MnFe5 (space group P2/m), (010) plane strained biaxially by -1% | PET-OMat-S (machine-learned potential) | strain energy: 2.325 meV atom⁻¹ | avg. in-plane stress (+ = tension): -3.394 GPa